We ran PBEsol on Sr3VO4 (Pm-3m, No. 221) and found that its harmonic mean of the directional hole effective masses is 3.858 m_0, its Voigt–Reuss–Hill shear modulus is 65.97 GPa, its VRH Young's modulus is 164.2 GPa, its maximum phonon frequency at Γ (simulation cell) is 470.9 1/cm, its isotropic Poisson ratio (VRH) is 0.245 and its longitudinal wave velocity of the polycrystalline aggregate is 6.118 km s⁻¹.

We ran RPBE+U on delafossite copper tantalum nitride (-1.6% biaxial strain in the (10-10) plane) and found that its harmonic mean of the directional hole effective masses is 0.314 m_0.

When PbCdSSe (P3m1, No. 156) is calculated with PBE, the harmonic mean of the directional hole effective masses is 0.511 m_0.

We ran PBEsol+U on cubic PbTiO3 (Pm-3m) and found that its harmonic mean of the directional hole effective masses is 0.427 m_0.

We ran PBE on InAl2P3 (P3m1, No. 156) (-3.6% biaxial strain in the (0001) plane) and found that its harmonic mean of the directional hole effective masses is 0.321 m_0, its E_strained − E_unstrained is 31.18 meV/atom and its mean in-plane stress σ_∥ (positive = tensile) is -6.339 GPa.

We ran PBE on HgZnS2 (P63mc) and found that its harmonic mean of the directional hole effective masses is 0.157 m_0.

When In2HfSiO7 (Cm, No. 8) is calculated with PBEsol (remark: doubtful), the harmonic mean of the directional hole effective masses is 2.713 m_0.

We ran LDA on ScAlN2 (R-3m) (-1% biaxial strain in the (0001) plane) and found that its harmonic mean of the directional hole effective masses is 0.446 m_0, its E_strained − E_unstrained is 3.751 meV/atom and its mean in-plane stress σ_∥ (positive = tensile) is -6.150 GPa.

When CdZnGa4O8 (F-43m, No. 216) (-1.2% biaxial strain in the (110) plane) is calculated with LDA (remark: doubtful), the harmonic mean of the directional hole effective masses is 1.866 m_0.

We ran MS2 on NaPbI3 (Pm-3m, No. 221) and found that its harmonic mean of the directional hole effective masses is 0.114 m_0.

When Pb2SnTi3O9 (P-3m1, No. 164) is calculated with r2SCAN+rVV10, the harmonic mean of the directional hole effective masses is 0.441 m_0.

We ran r²SCAN on Cs2CaV4O12 (P4/mmm, No. 123) and found that its harmonic mean of the directional hole effective masses is 2.763 m_0.

We ran PBEsol on corundum-type Mg4Ta2O9 (P-3c1) (+2.4% biaxial strain in the (11-20) plane, other dimensions held) (remark: doubtful) and found that its harmonic mean of the directional hole effective masses is 1.243 m_0.

When MgGeNP (P3m1) (+2% uniaxial strain along [11-20]) is calculated with PBE+SOC, the harmonic mean of the directional hole effective masses is 0.328 m_0.

When Y3AlO6 (Cm) (+1.2% biaxial strain in the (001) plane) is calculated with PBE, the harmonic mean of the directional hole effective masses is 3.116 m_0.

We ran rSCAN on Pb2ZrHfO6 (Pmm2, No. 25) (+1% biaxial strain in the (001) plane) (remark: doubtful) and found that its harmonic mean of the directional hole effective masses is 0.623 m_0.